| Compound | Symmetry | Case | Theory | Remark | Result | expt. |
|---|---|---|---|---|---|---|
| TaNiSi (11-20) surface | R-3m | thickness t = 3.9 Å | r2SCAN+rVV10 | - | mean density of states in a window of roughly ±0.2 eV centred on E_F 0.859 states/eV per atom | - |
| AuBiO2 | - | (001) film, about 12 Å thick (on the ordered crystal's own axes) | GGA-PBEsol | - | cell length a 3.626 Å; b-axis length 6.399 Å; nearest-neighbor distance averaged over all atoms 2.053 Å; vertical distance between the top and bottom atoms 9.507 Å | - |
| MgRh2Si (110) surface | Fm-3m | thickness t = 4.2 Å | r²SCAN | - | nearest-neighbor distance averaged over all atoms 2.475 Å; vertical distance between the film's topmost and bottommost nuclei 3.010 Å; minimum interatomic distance 2.393 Å | - |
| TaNb7C4 | P-1 | large pair separation | r²SCAN | - | shortest Ta–Ta distance 5.278 Å | - |
| Au5Ag | Amm2 | neutral Au vacancy (site 3 of 5), 36-atom cell, Ag-rich | SevenNet-0 (machine-learned potential) | - | formation energy E_f 0.4 eV | - |
| Ta5W | Cmmm | - | r2SCAN+SOC | - | mean density of states in a window of roughly ±0.2 eV centred on E_F 1.094 states/eV per atom | - |
| MoCr (110) surface | Pm-3m | thickness t = 8.4 Å | HSE12s | doubtful: it includes the strain energy of another functional's geometry | specific surface energy 3.7 J m⁻² | - |
| Hf5Co2Au | I4/mcm | Cu at the Au position, 1 of 4 replaced | r2SCAN+SOC | - | mean density of states in a window of roughly ±0.4 eV centred on E_F 0.849 states/eV per atom | - |
| ZrSSe | Cm | - | rev-vdW-DF2 | - | E_form -1.5 eV per atom | - |
| Ba2VS4 | P2_1/m | - | r²SCAN | - | E_form -1.9 eV per atom | - |
| IrO2 | P42/mnm | Y substituting for Ir, 1 in 8 | optB88-vdW | doubtful: it includes the strain energy of another functional's geometry | substitution energy E_sub -6.0 eV | - |
| TaMo3CN3 | P3m1 | neutral N vacancy (site 1 of 3), 32-atom cell, from the pure elements | MACE-MPA-0 (machine-learned potential) | - | formation energy E_f 1.2 eV | - |
| rock-salt scandium monoselenide | - | - | r2SCAN+rVV10 | - | mean density of states in a window of roughly ±0.4 eV centred on E_F 0.618 states/eV per atom | - |
| SrRhBi (010) surface | P2_1/m | thickness t = 9.0 Å | HSEsol | doubtful: it includes the strain energy of another functional's geometry | specific surface energy 1.0 J m⁻² | - |
| chalcopyrite zinc tin arsenide | I-42d | - | GW (G0W0 from HSE06) | - | calculated max. energy gap near E_F 0.684 eV; calculated E_LUMO − E_HOMO 0.684 eV | band gap 0.7 eV |
| CN | Pnnm | Be substituting for N, 1 in 16 | r2SCAN+D3(BJ) | - | total spin moment m_s of the cell 1 Bohr magnetons; maximum site-projected spin moment 0.239 Bohr magnetons | - |